Simulation summary

We ran rev-vdW-DF2 on adsorbed Cr(CO)6 on bare Ru(0001) (intact molecule, surface coverage 0.99 nm^-2) (remark: at best metastable, as a reacted form is lower in r2SCAN+rVV10) and found that its min. d(Cr–Ru), adsorbate Cr to surface Ru is 2.77 Å.